First-principles data

HSEsol+SOC predicts that WMo2Cr (Imm2) has a calculated bandgap energy of 0.00 eV.